| Crystal | Case | Theory | Remark | Formation energy relative to monoclinic P21/c bulk and gas-phase H2O at 0 K [meV per cation] | ΔE_bulk of the parent phase relative to the m-phase (P21/c) [meV per cation] |
|---|---|---|---|---|---|
| T-phase (P42/nmc) HfO2 (110) film with 6 layers of metal ions and vacuum on both sides | indexing cell 3.6 Å × 3.6 Å × 5.2 Å, H2O uptake of 3 per 26 Å² per side | r²SCAN on r²SCAN+rVV10 geometries | not checked against measurements | -18.4 | 147.5 |
| T-phase (P42/nmc) Hf0.5Zr0.5O2 (101) film with 8 layers of metal ions and vacuum on both sides | 4 H2O adsorbed on each side of the slab per 45 Å² cell, Hf and Zr on alternating planes, indexed to a 3.6 × 3.6 × 5.2 Å bulk cell | r²SCAN on r²SCAN+rVV10 geometries | not checked against measurements | 57.7 | 114.1 |